We ran r2SCAN with semicore states on a Zn atom (bonded to 3 O at 1.90 to 2.00 Å) in amorphous In-Ga-Zn oxide (In:Ga:Zn = 2:2:1) (defect-free, quenched sample 7) (remark: such values missed their lab check; a learned potential made the glass) and found that its quadrupole coupling C_Q of ⁶⁷Zn is 41.6 MHz. We ran r2SCAN on a Zn atom (bonded to 4 O; 2.57 Å from the defect) at interstitial H (charge +1; as a hydroxyl; nearest metals Zn at 2.5 Å, In at 2.6 Å, Zn at 2.6 Å, In at 2.8 Å and In at 3.0 Å) in low-density a-InGaZnO₄ (ρ = 4.75 g/cm³) (remark: such values missed their lab check; a learned potential made the glass) and found that its quadrupole coupling C_Q of ⁶⁷Zn is -23.2 MHz and its field-gradient asymmetry η is 0.71.